[r2SCAN with HSE06 band edges] rutile HfO2 (P42/mnm), hafnium monovacancy, in the growth limit that most favours this defect (remark: further charges may be stable): formation energy (E_F = E_g/2) = 1.95 eV
[r2SCAN with HSE06 band edges] Ba3Nb2O18P4 (P-1), native oxygen interstitial, in the growth limit that most favours this defect (remark: further charges may be stable): formation energy (E_F = E_g/2) = 1.74 eV
[r2SCAN+rVV10 with HSE06 band edges] Ag2CdSiTe4 (I-42m), tellurium-on-silicon antisite, in the growth limit that most favours this defect: formation energy (E_F = E_g/2) = 1.38 eV
[r2SCAN with HSE06 band edges] half-Heusler CoHfSb, arsenic incorporated on the antimony sublattice, in the growth limit that most favours this defect: formation energy (E_F = E_g/2) = 0.20 eV